DFT (r2SCAN) gives the Sc_Y^{0} defect (site 2 of 2) in La2Y3ScTe6 (P-1, no. 2) (36-atom cell, from the pure elements) a formation energy E_f of 0.59 eV.